Simulation summary

Q: What does r2SCAN on HSE06 geometries give for As_O in bixbyite diindium trioxide (charge +2, spin 1/2, about C1 symmetry, nucleus: In with 5 O at 2.08 to 2.22 Å and 1 As at 2.70 Å, 2.7 Å from the atom with the most spin) (remark: this charge is never the stable one; the isotropic part lacks core polarization)?
A: The isotropic ¹¹⁵In hyperfine coupling a is 17.8 MHz and the axial ¹¹⁵In hyperfine coupling b (A∥ = a + 2b) is 12.7 MHz.